DFT results

Compound & Space group & System & Functional & Remark & Result \\
\hline
scandium sulfide (Sc$_{4}$S$_{3}$) & Cmmm & neutral S monovacancy (site 1 of 2), 28-atom cell & r2SCAN & - & mean radial displacement of the defect's first coordination shell (positive outward) -0.042 angstrom; largest atomic shift in the host crystal 0.171 angstrom \\
KAsS$_{3}$ & P2$_{1}$ & neutral As monovacancy, 30-atom cell & r2SCAN & - & mean radial displacement of the defect's first coordination shell (positive outward) 0.334 angstrom; largest atomic shift in the host crystal 1.459 angstrom \\
Ba$_{5}$Sr$_{4}$Ca$_{4}$ intermetallic & P$\bar{1}$ & neutral Ba monovacancy (site 1 of 3), 26-atom cell & r2SCAN & - & mean radial displacement of the defect's first coordination shell (positive outward) -0.178 angstrom; largest atomic shift in the host crystal 0.241 angstrom \\
MnRhNiGa & F-43m & neutral Ga-on-Ni antisite, 32-atom cell & r2SCAN & - & mean radial displacement of the defect's first coordination shell (positive outward) 0.053 angstrom; largest atomic shift in the host crystal 0.075 angstrom \\
NbW$_{2}$S$_{3}$Se$_{3}$ & P3m1 & neutral Se monovacancy (site 1 of 3), 36-atom cell & r²SCAN+rVV10 & - & mean radial displacement of the defect's first coordination shell (positive outward) 0.139 angstrom; largest atomic shift in the host crystal 0.330 angstrom \\
Sc$_{2}$Au$_{3}$In intermetallic & P$\bar{3}$m1 & neutral In-on-Sc antisite defect (next to 8 Au, 3 In and 3 Sc), 36-atom cell & r2SCAN & - & mean radial displacement of the defect's first coordination shell (positive outward) 0.052 angstrom; largest atomic shift in the host crystal 0.635 angstrom \\
Sn$_{2}$Si$_{6}$C$_{7}$Ge & Cm & neutral Si monovacancy (site 6 of 6), 32-atom cell & r2SCAN & doubtful: the cell, or its vacuum, may be too small for this result & mean radial displacement of the defect's first coordination shell (positive outward) 0.451 angstrom; largest atomic shift in the host crystal 0.847 angstrom \\
MgPb2Sn2Se5 & Imm2 & neutral Se-on-Pb antisite (site 2 of 2), 30-atom cell & r2SCAN & - & mean radial displacement of the defect's first coordination shell (positive outward) 0.059 angstrom; largest atomic shift in the host crystal 0.482 angstrom \\
lithium platinum fluoride (Li$_{2}$PtF$_{6}$) & P4$_{2}$/mnm & neutral F monovacancy (site 1 of 2), 36-atom cell & r2SCAN & - & mean radial displacement of the defect's first coordination shell (positive outward) 0.165 angstrom; largest atomic shift in the host crystal 0.343 angstrom \\
YHfSb & P4/nmm & neutral Y-on-Hf antisite, 24-atom cell & r2SCAN & - & mean radial displacement of the defect's first coordination shell (positive outward) 0.066 angstrom; largest atomic shift in the host crystal 0.091 angstrom \\
Ti$_{3}$SiO$_{8}$ & Cm & neutral O monovacancy (site 5 of 8), 36-atom cell & r2SCAN & - & mean radial displacement of the defect's first coordination shell (positive outward) 0.001 angstrom; largest atomic shift in the host crystal 0.164 angstrom \\
Fe$_{5}$CoPt$_{2}$ intermetallic & I4/mmm & neutral Co monovacancy, 32-atom cell & PBEsol & - & mean radial displacement of the defect's first coordination shell (positive outward) -0.011 angstrom; largest atomic shift in the host crystal 0.026 angstrom \\
ordered Sn$_{0.5}$Ge$_{0.0625}$Si$_{0.4375}$ & P$\bar{4}$ & neutral Sn monovacancy (site 4 of 4), 32-atom cell & r2SCAN & - & mean radial displacement of the defect's first coordination shell (positive outward) -0.490 angstrom; largest atomic shift in the host crystal 0.507 angstrom \\
potassium indium bromide (K$_{3}$In$_{2}$Br$_{5}$) & I4/mmm & neutral K monovacancy (site 1 of 2), 30-atom cell & r2SCAN & - & mean radial displacement of the defect's first coordination shell (positive outward) 0.024 angstrom; largest atomic shift in the host crystal 0.296 angstrom \\
yttrium indium zirconium telluride (Y$_{3}$In$_{3}$ZrTe$_{8}$) & R$\bar{3}$m & neutral In-on-Y antisite defect, 30-atom cell & r2SCAN & - & mean radial displacement of the defect's first coordination shell (positive outward) -0.012 angstrom; largest atomic shift in the host crystal 0.096 angstrom \\
MoNCl$_{3}$ & P$\bar{1}$ & neutral Mo monovacancy (site 2 of 2), 40-atom cell & r²SCAN+rVV10 & doubtful: the result may have an error that comes from the set-up or the analysis & mean radial displacement of the defect's first coordination shell (positive outward) -0.422 angstrom \\